Q: What does a mean-field microkinetic model on RPBE//rev-vdW-DF2 (worse than guessing on published processes) give for thermal ALD of Mo on Mo(111) using MoCl$_5$ and N$_2$H$_4$ (doses: 10 Pa for 2 s then 100 Pa for 10 s, with 5 s purges) (remark: this model missed its lab check; saturation is unsure, as dense layers rebuild the surface; no growth of Mo, with solid MoCl2 favoured; that may be false, as this functional puts deposition too far uphill)?
A: The net per-cycle Mo growth at 100 °C is 0.00 atoms/nm².

Q: What does a mean-field microkinetic model on RPBE//rev-vdW-DF2 (worse than guessing on published processes) give for thermal ALD of MoSi2 on Si-terminated tetragonal MoSi2(112) from Mo(C6H6)2, then SiH4, then H2 (doses: 10 Pa for 2 s then 100 Pa for 10 s then 100 Pa for 10 s, with 5 s purges) (remark: this model missed its lab check; the model has no sink for the precursor's carbon, so any that stays limits growth; saturation is unsure, as dense layers rebuild the surface; no growth of MoSi2; that may be false, as this functional puts deposition too far uphill)?
A: The net per-cycle Mo growth at 100 °C is 0.00 atoms/nm², the net per-cycle Si growth at 100 °C is 0.00 atoms/nm², the net per-cycle Mo growth at 200 °C is 0.00 atoms/nm², the net per-cycle Si growth at 200 °C is 0.00 atoms/nm², the net per-cycle Mo growth at 300 °C is 0.00 atoms/nm² and the net per-cycle Si growth at 300 °C is 0.00 atoms/nm².

Q: What does a mean-field microkinetic model on optB88-vdW//rev-vdW-DF2 (worse than guessing on published processes) give for Mo$_3$Si-on-Mo$_3$Si(110) thermal ALD (Si-terminated starting surface, MoCl$_4$ pulse then SiH$_3$CH$_3$ pulse) (doses: 10 Pa for 2 s then 100 Pa for 10 s, with 5 s purges) (remark: this model missed its lab check; saturation is unsure, as dense layers rebuild the surface; no growth of Mo3Si, with solid C favoured; that may be false, as this functional puts deposition too far uphill; not yet steady)?
A: The net per-cycle Mo growth at 200 °C is 0.00 atoms/nm² and the net per-cycle Si growth at 200 °C is 0.018 atoms/nm².